When KH2CoPO5 [Pmn21] is calculated with r²SCAN, the largest on-site spin moment is 2.656 Bohr magnetons.

When TlCrOsO₆ [P312] is calculated with HISS, the largest on-site spin moment is 2.400 Bohr magnetons.

We ran HISS on the (001) facet of NpS₂ [P4/nmm] (22.4 Å thick film) and found that its largest on-site spin moment is 3.606 Bohr magnetons.

When ScInGaCrO6 [R3] is calculated with WC, the largest on-site spin moment is 2.575 Bohr magnetons.

When the (0001) surface of MnAu3 [P63/mmc] (7.0 Å film) is calculated with GGA-PBEsol (remark: not the ground state), the largest on-site spin moment is 4.308 Bohr magnetons.

We ran DD-RSH-CAM on Y_Ca in dicalcium aluminate (Ca₂Al₂O₅) [Ima2] (substituted fraction x = 1/8) (remark: doubtful: the result may have an error that comes from the set-up or the analysis) and found that its largest on-site spin moment is 0.065 Bohr magnetons.

When the (110) facet of K₂Pd₂CoS₄ [Fmmm] (5.3 Å thick film) is calculated with HISS, the largest on-site spin moment is 2.114 Bohr magnetons.

We ran vdW-DF2 on BFN (Ba₂FeNbO₆) [Fm-3m] (remark: not the ground state) and found that its largest on-site spin moment is 3.940 Bohr magnetons.